Calculated properties

Ba2NbO6Tl (space group R-3, No. 148) | HSE06 hybrid DFT | density 7.504 g cm⁻³ | average nearest-neighbor distance ⟨d_NN⟩ 2.163 Å | unit-cell parameter a 5.944 Å | c-axis length 14.49 Å | d_min(Tl–any atom) 2.238 Å
Ni2Sc3Si4 (space group C2/m, No. 12) | r2SCAN meta-GGA | cell volume per atom 15.5 Å³ per atom